First-principles data

| crystal | symmetry | system | theory | softest optical mode frequency at q = 0 (negative if unstable) [1/cm] |
|---|---|---|---|---|
| InTe | R3m | - | DFT (LDA) | 33.94 |
| ordered Ga0.5Al0.5Bi | P-4m2, no. 115 | +2% uniaxial strain along [001] | PET-OMat-S+D3(BJ) (machine-learned potential) | 32.58 |